At the DFT-r2SCAN level, Ti substituting for Ni at the Σ7 (321)[-111] symmetric tilt grain boundary in CsCl-type NiAl (substituting for Ni 2.1 Å from the boundary plane, one solute atom per 0.92 nm²) (remark: not checked against measurements) shows an E$_{seg}$ relative to a substitutional site in bulk NiAl (negative if bound) of -0.93 eV.
According to RPBE, W-for-Al substitution at the NiAl(110)‖w-AlN(000$\bar{1}$) (N-terminated) coincidence interface (one solute atom per 0.93 nm², matched at 8:11 surface cells, rotated by 12.4°, AlN strained by 3.7% and -2.7%) (remark: not checked against measurements; an idealized interface, with no sites tried inside the AlN) has a solute binding energy at the most stable site relative to a substitutional site in bulk NiAl, negative if bound of -0.45 eV.
At the DFT-r2SCAN level, Ti occupying Ni sites at the coincidence-lattice interface of NiAl(110) against Ta-terminated TaN(0001) (WC structure) (one solute atom per 1.51 nm², matched at 13:20 surface cells, rotated by 16.1°, TaN strained by 1.5% and -0.6%) (remark: not checked against measurements; an idealized interface, with no sites tried inside the TaN) shows a solute binding energy at the most stable site relative to a substitutional site in bulk NiAl, negative if bound of -1.11 eV.